DFT results

Task: estimate the PBEsol result for PbZrS [P4/nmm].
Answer: density of states at the Fermi energy 0.372 states/eV per atom

Q: What does LDA give for MoReS2Se2 [P3m1]?
A: The density of states at the Fermi energy is 0.516 states/eV per atom.

Q: What does PBE+rVV10L give for Au3PtZrLu [Cm] (P = 16 GPa)?
A: The density of states at the Fermi energy is 0.342 states/eV per atom.

Task: estimate the PBEsol result for Pb2GeSn [P3m1] (P = 4 GPa) (remark: doubtful).
Answer: density of states at the Fermi energy 0.210 states/eV per atom and mean magnitude of the group velocity on the Fermi surface 5.133 10⁵ m/s

Q: What does PBEsol give for PdCoFe2 [P4/mmm]?
A: The density of states at the Fermi energy is 0.961 states/eV per atom, the DOS spin polarization near EF is -65.94 % and the largest local magnetic moment (spin contribution) is 2.742 μB.

Task: estimate the PBEsol result for TiTaVC3 [P3m1].
Answer: density of states at the Fermi energy 0.331 states/eV per atom

Task: estimate the PBEsol result for Fe5Pt [C2/m] (at the lattice parameters of PtNi5).
Answer: density of states at the Fermi energy 1.135 states/eV per atom, DOS spin polarization near EF -42.12 % and largest local magnetic moment (spin contribution) 2.531 μB

Q: What does PW91 give for PbSn2In3Li2 [Pmmm] (under biaxial strain of -0.75% in the (001) plane)?
A: The density of states at the Fermi energy is 0.473 states/eV per atom and the ⟨σ∥⟩ (tension positive) is -0.196 GPa.

Task: estimate the LDA result for WSeTe [P3m1] (P = 2 GPa).
Answer: density of states at the Fermi energy 0.308 states/eV per atom and mean magnitude of the group velocity on the Fermi surface 3.603 10⁵ m/s

Task: estimate the r2SCAN result for GeScGaSe4 [I-4m2].
Answer: density of states at the Fermi energy 0.238 states/eV per atom

Q: What does r2SCAN give for BaRbFe4As4 [Cmmm] (spins alternating (001) planes)?
A: The density of states at the Fermi energy is 0.573 states/eV per atom and the largest local magnetic moment (spin contribution) is 2.665 μB.

Q: What does LDA give for HgMoTa2 [Fm-3m] (P = 4 GPa) (remark: doubtful)?
A: The density of states at the Fermi energy is 0.289 states/eV per atom and the mean magnitude of the group velocity on the Fermi surface is 2.490 10⁵ m/s.

Q: What does PBEsol give for cobalt monosilicide (CoSi) [Pmmn]?
A: The density of states at the Fermi energy is 0.722 states/eV per atom, the mean magnitude of the group velocity on the Fermi surface is 2.658 10⁵ m/s, the DOS spin polarization near EF is 18.26 % and the largest local magnetic moment (spin contribution) is 0.355 μB.

Task: estimate the SCAN result for TaNiAl2 [I-4m2].
Answer: density of states at the Fermi energy 0.722 states/eV per atom and mean magnitude of the group velocity on the Fermi surface 3.535 10⁵ m/s

Q: What does PBE give for fcc platinum ((111)-plane biaxial strain: +2.4%, cell clamped out of plane)?
A: The density of states at the Fermi energy is 1.962 states/eV per atom and the mean magnitude of the group velocity on the Fermi surface is 4.047 10⁵ m/s.

Task: estimate the PBEsol result for TaZrC2 [R-3m].
Answer: density of states at the Fermi energy 0.290 states/eV per atom and mean magnitude of the group velocity on the Fermi surface 7.741 10⁵ m/s

Task: estimate the r²SCAN+rVV10 result for HfTiGe2 [P-6m2].
Answer: density of states at the Fermi energy 0.622 states/eV per atom and mean magnitude of the group velocity on the Fermi surface 4.886 10⁵ m/s

Task: estimate the r2SCAN result for ReMoTe4 [P-6m2] (remark: doubtful: the k-mesh, or the interpolation on it, may be too coarse).
Answer: density of states at the Fermi energy 0.358 states/eV per atom and DOS spin polarization near EF 80.94 %

Task: estimate the PBE result for PtNi4Zn5 [C2/m] (+3% uniaxial strain along [100]) (remark: doubtful).
Answer: density of states at the Fermi energy 0.310 states/eV per atom

Q: What does PBE give for Zn2CuMgO4 [P-42m]?
A: The density of states at the Fermi energy is 0.781 states/eV per atom, the DOS spin polarization near EF is -100 % and the largest local magnetic moment (spin contribution) is 0.567 μB.

Task: estimate the r2SCAN result for Co3PtGeSi3 [Pm].
Answer: density of states at the Fermi energy 0.281 states/eV per atom

Task: estimate the LDA result for Hf3Co3Ge2Si [P-62m] (on the lattice of Ti3Co3Ge2Si).
Answer: density of states at the Fermi energy 0.763 states/eV per atom

Task: estimate the LDA result for Zr2TiKO6 [P4/mmm].
Answer: density of states at the Fermi energy 0.233 states/eV per atom, DOS spin polarization near EF 100 % and largest local magnetic moment (spin contribution) 1.184 μB

Q: What does r2SCAN give for Ga9Pb [C2]?
A: The density of states at the Fermi energy is 0.282 states/eV per atom.